Crystal  Space group  System  Theory  Result
Mn2FeH5  P4/nmm  double counting: fixed, bands: r2scan, kelvin: 600  r²SCAN+DMFT at 600 K with a fixed double counting  relative change in resistivity for a tenfold reduction in the assumed scattering rate 1 %; DMFT power factor in the paramagnetic state at 600 K 1.3 μW/(cm K²); κe(600 K) from paramagnetic DMFT 3.0 W/m·K
SnCoY  Pnma, no. 62  double counting: fixed, bands: r2scan, kelvin: 600  r²SCAN+DMFT at 600 K with a fixed double counting  relative change in resistivity for a tenfold reduction in the assumed scattering rate 74 %